DFT results

Ti<sub>2</sub>Ni, (101)-cut slab, roughly 14 Å in thickness, a {310} face of the cubic parent, outermost titanium substituted with scandium; HSE06; calculated band gap: 0.00 eV
wurtzite gallium nitride, arsenic on the gallium site, site fraction 1/18; LDA; calculated largest gap near E<sub>F</sub>: 1.034 eV; calculated energy of the lowest unoccupied state relative to the highest occupied state: 1.034 eV; vs lab value: undoped GaN (hexagonal, P63mc): band gap 3.4 eV
BaZnSn<sub>2</sub> (0 0 1) surface (space group Cmcm), film thickness 9.5 Å; r2SCAN+SOC (remark: doubtful: it includes the strain energy of another functional's geometry); E<sub>surf</sub>: 0.59 J/m^2
La<sub>2</sub>PbSnO<sub>6</sub> (space group R3); HSE06 (remark: doubtful: it includes the strain energy of another functional's geometry); enthalpy of formation: -2.47 eV per atom